Task: estimate the GGA-PBE result for face-centered cubic platinum.
Answer: spin moment of Pt 0.00 μB